Calculations on an O atom (bonded to 2 In, 1 Ga and 1 Zn; 3.42 Å from the defect) at interstitial H (charge +1; as a hydroxyl; nearest metals In at 2.6 Å, In at 2.7 Å, Ga at 3.0 Å, Ga at 3.1 Å and Zn at 3.1 Å) in amorphous InGaZnO4 of low density (5.24 g/cm³) with HSE06 on r²SCAN geometries (remark: such values missed their lab check; a learned potential made the glass) yield a quadrupole coupling C_Q of ¹⁷O of -2.60 MHz.